First-principles data

Sr2YAg2 in P4/mbm, substitutional Au impurity at the Ag site (AuAg), sublattice concentration 1/12
functional: rev-vdW-DF2
remark: doubtful: it includes the strain energy of another functional's geometry
substitution energy: -1.1 eV

Hf5Te4 in I4/m, substitutional Mn impurity at the Hf site (MnHf) (13-fold site), sublattice concentration 1/15
functional: PET-OMat-S (machine-learned potential)
substitution energy: 1.4 eV

SrAg3Al2 in P6/mmm, substitutional Mg impurity at the Ag site (MgAg), sublattice concentration 1/18
functional: vdW-DF2
substitution energy: 0.0 eV

Mg2Cd3Se2Te3 in Cm, Br substituting for Te (site 2 of 3), 1 in 9
functional: DFT (PBEsol)
substitution energy: 0.3 eV